DFT results

elemental silicon (Si), Ge–N complex (Ge_Si–N_i), charge 0, Cs symmetry, local vibrational mode: the highest of 3 found about its light atoms / HSE06 at r2SCAN's lattice (remark: further local modes may be missing) / harmonic wavenumber for a supercell of 64 lattice sites with single-k-point sampling 907 cm^-1
β-Si3N4(0001) with surface densities of 6.0 nm⁻² for NH2 and 6.0 nm⁻² for NH, band of the symmetric C-H stretch of CH3 bonded to O (one mode per cell) at the reacting site after the step N-H* + Hf(MeCp)2Me(OMe) → N-Hf(MeCp)2(OMe)* + CH4, 1.5 nm² cell / DFT (PBEsol) (remark: such values missed their lab check in r2SCAN+rVV10; the product may have lower forms) / harmonic frequency 2866 cm^-1